DFT results

| Crystal | Symmetry | Case | Functional | Remark | Result |
|---|---|---|---|---|---|
| cubic Laves phase TiCo2 | - | Pb on the Co site, 1 in 16 | LDA+SOC | - | D(E) averaged from about 0.4 eV below to about 0.4 eV above EF 1.552 states/eV per atom; net spin magnetisation per cell 0.019 Bohr magnetons; maximum local spin moment 0.005 Bohr magnetons |
| tetragonal HgCd2 | #139 | - | DFT-PBEsol | - | D(E) averaged from about 0.2 eV below to about 0.2 eV above EF 0.276 states/eV per atom; mean Fermi velocity ⟨vF⟩ 13.12 10⁵ m/s |
| HfTi4C5 | I4/mmm | neutral C vacancy (next to 4 Hf and 2 Ti), 50-atom cell | hybrid DFT (HSE06) | - | D(E) averaged from about 0.4 eV below to about 0.4 eV above EF 0.108 states/eV per atom |
| trigonal Mg2Al2S2Se3 | #164 | sheet, 1 layer | HSE06+D3 | - | cleavage energy Ecl 0.20 J/m² |
| monoclinic Ca3PdCu (010) | #11 | 4.2 Å film | r2SCAN+SOC | - | vacuum work function 2.69 eV |
| orthorhombic ScFeCo2Sb2 | #31 | - | DFT-PBEsol | - | D(E) averaged from about 0.4 eV below to about 0.4 eV above EF 0.507 states/eV per atom; spin polarization near EF 39.93 %; polycrystalline shear modulus in the Voigt-Reuss-Hill approximation 59.21 GPa; E_Hill 154.7 GPa; maximum local spin moment 2.696 Bohr magnetons; VRH Poisson's ratio 0.306 |
| trigonal Ge5Si | #157 | Ga on the Si site, 1 in 6 | DFT-PBEsol | doubtful | substitutional energy -0.05 eV |
| Hf2Se3 | P21/m | (010) surface, 7.3 Å film | HISS | - | calculated band gap 0.00 eV |
| Ti2Ni2AlBi | I-42d | (110) surface, 6.2 Å film | HISS+SOC | doubtful: it includes the strain energy of another functional's geometry | specific surface energy 1.91 J/m² |
| tetragonal HfTaGe | #139 | - | hybrid DFT (HSE06) | - | D(E) averaged from about 0.4 eV below to about 0.4 eV above EF 0.338 states/eV per atom |
| Sr4RhAg | - | (010) film, about 14 Å thick (on the ordered crystal's own axes), with La for the outermost Sr | DFT-PBEsol | - | D(E) averaged from about 0.2 eV below to about 0.2 eV above EF 0.864 states/eV per atom |
| Hf2TaSe6 | - | neutral Hf vacancy in a sheet, 27-atom cell | r2SCAN+SOC | doubtful | vacuum work function 5.88 eV |
| orthorhombic Ru3Rh (100) | #44 | 4.0 Å film | r2SCAN+SOC | - | vacuum work function 4.51 eV |
| Ti3W | Cmcm | neutral W vacancy, 32-atom cell | hybrid DFT (HSE06) | - | D(E) averaged from about 0.4 eV below to about 0.4 eV above EF 0.844 states/eV per atom |
| cinnabar-type HgSe | P3221 | Mn substituting for Hg, 1 in 12 | vdW-DF-cx | - | net spin magnetisation per cell 5 Bohr magnetons; maximum local spin moment 4.416 Bohr magnetons |
| monoclinic Ba2Cu4Zn5 | #12 | - | DFT-PBEsol | - | D(E) averaged from about 0.4 eV below to about 0.4 eV above EF 0.455 states/eV per atom; polycrystalline shear modulus in the Voigt-Reuss-Hill approximation 22.27 GPa; E_Hill 58.74 GPa; VRH Poisson's ratio 0.319; longitudinal sound velocity vl (polycrystalline) 3.561 km s⁻¹; transverse acoustic velocity vT in polycrystalline form 1.837 km s⁻¹ |